When amorphous Ni50Zr50 (without spin, neighbours within 0.45 Å of the summed covalent radii) is calculated with DFT (r2SCAN) (remark: a learned potential made the glass), the mean Ni-Ni distance is 2.64 Å, the mean Ni-Zr distance is 2.79 Å and the mean Zr-Zr distance is 3.35 Å.